Aurivillius-phase SrBi2Ta2O9 (Cmc2_1), Sc substitutional on Ta (Sc_Ta) by r2SCAN => Bader charge of the Sc atom (defect charge 0) 2.08 e, Bader charge of the Sc atom (defect charge -2) 2.12 e
five-coordinate site of ScF3(100), top Sc atom (originally bonded to 5 F) carrying 3 SCH3 (the surface has 3 F fewer), 1.62 nm² surface cell by r²SCAN+rVV10 (remark: a state may be metastable; includes a rearrangement of the surface) => Bader charge of the Sc atom 2.11 e, total Bader charge of the ligands -1.82 e, outward displacement of the Sc atom 0.12 Å, length of the Sc atom's shortest bond to the surface 1.99 Å, number of the Sc atom's remaining bonds to the surface 3
ZrSiO4 (I41/amd), Sc on Si's site by r2SCAN (remark: this charge state isn't settled) => Bader charge of the Sc atom (defect charge +3) 2.02 e, Bader charge of the Sc atom (defect charge +2) 2.04 e, Bader charge of the Sc atom (defect charge -1) 2.00 e